Calculated properties

Q: What does the Boltzmann equation for a metal (on r2SCAN's electron-phonon coupling, with PBEsol's spin-orbit correction) give for Se1 Ta2 (P4/nmm)?
A: The electron MFP at 300 K (r²SCAN, incl. SOC correction if any) is 2.3 nm, the r2SCAN electron-phonon resistivity at 300 K, SOC-corrected where applicable is 198.54 micro-ohm cm, the 300 K resistivity of 8-nm-wide square nanowires from r2SCAN, corrected for spin-orbit interaction where applicable is 183.2 micro-ohm cm, the Drude relaxation time at 300 K (r2SCAN, with any spin-orbit correction) is 5.4 fs, the resistivity along the most resistive direction divided by that along the least resistive (r²SCAN, any spin-orbit correction included) is 3.29 and the minimum over directions of the phonon-limited resistivity ρ at 300 K (r2SCAN, with SOC correction if any) is 152.47 micro-ohm cm.

Task: estimate the r²SCAN result for Bi2 Lu6 Pt1 (P-62m).
Answer: elastic shear modulus 37 GPa and modulus of elasticity in tension 95 GPa

Task: estimate the r²SCAN result for the (11-1) surface of Na4SnO3 (Cc).
Answer: surface formation energy 0.49 J/m2

Q: What does r²SCAN give for the (311) surface plane of cubic Pb2MgWO6 (remark: perhaps lowered by a distortion)?
A: The surface formation energy is 0.79 J/m2.

Task: estimate the r²SCAN result for the (11-2) surface plane of Ce5 Hf2 O12 (C2/m).
Answer: workfunction 3.10 eV

Q: What does a learned potential, quasi-harmonic to first order, on a structure that the potential relaxed and DFT didn't give for Al2 Ge2 La1 (P-3m1)?
A: The coefficient of linear thermal expansion parallel to c at 300 K (machine learning force field) is 8.8 ppm/K.

Task: estimate the r2SCANh result for Bi2 Cl1 Dy1 O4 (P4/mmm).
Answer: total (electronic + ionic) dielectric constant 23.5

Task: estimate the r2SCAN+rVV10 result for Cs2 Na1 Nb1 Se4 (Fddd).
Answer: theoretical Kane energy at the minimum direct band gap 0.01 eV

Task: estimate the HSE result for Bi1 Cl2 Nd1 O2 (P4/nmm) (remark: 4f levels left out).
Answer: theoretical E_g^dir 4.38 eV

Q: What does PBEsol, with the gap widened to HSE06's give for CuPt-ordered Ga2AsP (R3m)?
A: The high-frequency dielectric constant with the band gap corrected to the HSE06 value is 10.0 and the ε_static (E_g widened to the HSE06 value) is 12.0.

Task: estimate the r²SCAN result for the (01-18) surface plane of B9 Mg1 N1 (R-3m).
Answer: surface formation energy 3.11 J/m2

Task: estimate the r²SCAN result for Ni2V2O7 (P21/c).
Answer: largest atomic magnetic moment 1.61 μ_B, net magnetization 0.00 T and energy change from FM to the most stable non-FM ordering -6 meV per magnetic atom

Task: estimate the r2SCAN+rVV10 result for As1 K3 Se3 (P2_13).
Answer: crystallographic density D_x 3.19 g/cm^3, energy above the convex hull of competing phases -49 meV atom⁻¹ and E_coh 3.06 eV per atom

Task: estimate the r²SCAN result for Al5Se8 (F-43m).
Answer: crystallographic density D_x 4.47 g/cm^3, energy above the convex hull of competing phases 84 meV atom⁻¹, E_coh 3.82 eV per atom and density of states at the Fermi level 0.61 per eV per atom

Task: estimate the r2SCAN+rVV10 result for Ge1 O8 Se2 (C2/c).
Answer: volume 13.4 Å3/atom

Task: estimate the r2SCAN's bands with HSE06's correction to the gap (with spin-orbit coupling) result for Al1 Sb1 Te1 Zn1 (R3m) (temperature: 900, carriers: electrons, doping: 19).
Answer: theoretical band gap in the presence of spin-orbit coupling 1.79 eV

Q: What does r²SCAN give for Mo3 W4 (I4/mmm)?
A: The ΔH_f is 0.00 eV per atom.

Task: estimate the phonons alone in r2SCAN, at 300 K result for B1 C1 V2 (Cmcm).
Answer: mean free path of conduction electrons at 300 K with the r2SCAN meta-GGA 4.0 nm

Task: estimate the r²SCAN result for O6 Sc1 Ta2 (P321).
Answer: theoretical E_gap 0.00 eV

Task: estimate the r2SCAN, of the electrons alone, at long wavelengths result for Cs1 Ga1 S3 (P2_1/c).
Answer: birefringence δ 0.225 and refractive index n 1.923

Q: What does r2SCAN+rVV10 give for La4Bi2O (I4/mmm)?
A: The second-largest principal plasma energy ħω_p as a fraction of the largest is 1, the α_sol (flat surface) is 57 %, the daylight transmittance at a film thickness of 10 nm is 43 %, the plasmonic figure of merit −ε′/ε″ at 633 nm is 0.00, the reflectance R at λ = 633 nm is 36 % and the ΔR between polarizations at 633 nm is 1 points.

Q: What does r²SCAN give for Ge1 P1 Ru2 (P2_1/m)?
A: The ΔH_f is -0.49 eV per atom.

Task: estimate the HSE result for Mg3SeS2 (Cc).
Answer: theoretical E_gap 4.07 eV

Task: estimate the r2SCAN+U+rVV10 result for Ca4 Fe9 O17 (P1).
Answer: crystallographic density D_x 4.44 g/cm^3, energy above the convex hull of competing phases 26 meV atom⁻¹ and density of states at the Fermi level 0.12 per eV per atom

Task: estimate the r2SCAN with independent particles and HSE06's gap, at long wavelengths result for gahnite (ZnAl2O4).
Answer: static birefringence Δn (IPA) 0.000 and independent-particle refractive index in the long-wavelength limit 1.74
Measurements on it find a refractive index of 1.8 (gahnite, at 589 nm, approximate value).

Task: estimate the r²SCAN result for the (112) surface of ErNi2Si2 (I4/mmm) (no spin).
Answer: workfunction 4.39 eV

Task: estimate the HSE result for Ca1 Co2 O4 (Pmmn).
Answer: highest zone-centre vibrational wavenumber from HSE06, excluding the LO shift 715 cm^-1, HSE06 integrated intensity of the strongest infrared band 1231 km/mol per formula unit, summed intensity of all IR-active modes per unit volume with the HSE06 hybrid functional 51.59 km/mol per Å³, fraction of the total IR intensity in the strongest line (HSE06) 32 % and frequency ω of the mode with the highest IR intensity at the HSE06 level 578 cm^-1

Q: What does r2SCAN+rVV10 give for the (21-30) surface plane of Nb3 Te4 (P6_3/m)?
A: The surface formation energy is 0.78 J/m2.

Task: estimate the r²SCAN result for the (30-31) surface plane of Ca1 Cu3 Ga2 (P6/mmm).
Answer: workfunction 3.69 eV

Task: estimate the r²SCAN result for Ag2 Ba6 Zn1 (Fmmm).
Answer: volume 43.8 Å3/atom

Task: estimate the HSEsol result for chalcopyrite BeGeAs2.
Answer: theoretical E_g^dir 1.59 eV, theoretical band gap in the presence of spin-orbit coupling 1.10 eV, crystallographic density D_x 4.98 g/cm^3 and energy above the convex hull of competing phases -65 meV atom⁻¹

Task: estimate the r²SCAN result for the (31-1) surface plane of Ag2 Co1 Cu1 O4 (P2/m) (remark: may be polar).
Answer: surface formation energy 1.23 J/m2